Simulation summary

r2SCAN+rVV10 predicts that SiMe3Cl adsorbed on bare zinc-blende ZnS(110) (coverage 0.82 per nm², intact) has a shortest bond from adsorbate Cl to surface Zn of 2.55 Å and a largest change in Si-Cl bond length on adsorption of 0.048 Å.